Simulation summary

Crystal	Symmetry	Theory	Remark	Alloy formation enthalpy from the Fm-3m parent compounds LaN and LaAs [meV per atom]
La<sub>2</sub>AsN	P4/mmm, No. 123	PBEsol+D3(BJ)	doubtful: it includes the strain energy of another functional's geometry	395.1